{"compound": "a shorted capacitor of tetragonal (P42/nmc) HfO2 (100) between Ta-ended TaN(111) electrodes", "system": "8 cation planes thick, clamped to the polar phase's lattice, pseudocubic indices, fourfold axis in the plane along the polar phase's long axis, rock-salt TaN strained to fit the film, abrupt single-domain model, at the narrower of its two interfaces", "method": "r2SCAN+rVV10", "remark": "not checked against measurements; an electrode reconstructed; the film reconstructed here", "number of contacts from film O to electrode Ta, normalized by interface area [per nm²]": 22.9, "minimum distance between O in the film and Ta in the electrode [Å]": 2.07, "avg. contact length, film O to electrode Ta [Å]": 2.20, "number of contacts from film Hf to electrode Ta, normalized by interface area [per nm²]": 28.0, "minimum distance between Hf in the film and Ta in the electrode [Å]": 2.88, "avg. contact length, film Hf to electrode Ta [Å]": 3.37}
{"compound": "a shorted capacitor of polar (Pca21) Hf0.5Zr0.5O2 (001) between Mo(110) electrodes", "system": "8 cation planes thick, ordered alloy, bcc Mo strained to fit the film, abrupt single-domain model, polarization counted from cubic fluorite, with Ta in place of the metal of the electrode's first plane at its top interface, polarized away from the top interface, at the interface that the polarization points away from", "method": "r2SCAN+rVV10", "remark": "not checked against measurements", "number of contacts from film O to electrode Ta, normalized by interface area [per nm²]": 20.2, "minimum distance between O in the film and Ta in the electrode [Å]": 2.07, "avg. contact length, film O to electrode Ta [Å]": 2.19, "number of contacts from film Hf to electrode Ta, normalized by interface area [per nm²]": 16.4, "minimum distance between Hf in the film and Ta in the electrode [Å]": 3.01, "avg. contact length, film Hf to electrode Ta [Å]": 3.59}
{"compound": "(001)-oriented monoclinic P21/c Hf₀.₅Zr₀.₅O₂ between two Ta-ended TaN(111) electrodes, short-circuited", "system": "8 cation planes thick, ordered alloy, clamped to the polar phase's lattice, twofold axis a along the polar phase's long axis, rock-salt TaN strained to fit the film, abrupt single-domain model, at the wider of its two interfaces", "method": "r2SCAN+rVV10", "remark": "not checked against measurements; the film reconstructed here", "number of contacts from film O to electrode Ta, normalized by interface area [per nm²]": 18.9, "minimum distance between O in the film and Ta in the electrode [Å]": 2.06, "avg. contact length, film O to electrode Ta [Å]": 2.21, "number of contacts from film Hf to electrode Ta, normalized by interface area [per nm²]": 15.1, "minimum distance between Hf in the film and Ta in the electrode [Å]": 2.80, "avg. contact length, film Hf to electrode Ta [Å]": 3.28}